Computed values

Formula	Symmetry	Case	Functional	Carbon-13 contact hyperfine coupling [MHz]	b(¹³C) (where A∥ = a + 2b) [MHz]	N↑ − N↓ in the atom's Voronoi cell [electrons]	PAW-sphere s spin population of the atom [electrons]	Np↑ − Np↓ in the atom's PAW sphere [electrons]
4H-SiC	P63mc	vacancy of C, 4H polytype, charge +1, spin 1/2, on the quasi-cubic site of C, about Cs symmetry, nucleus: C with 4 Si at 1.85 to 1.90 Å, 1.85 Å from the atom with the most spin, mean of 2 alike	DFT-HSE06	22.4	3.21	0.034	0.004	0.015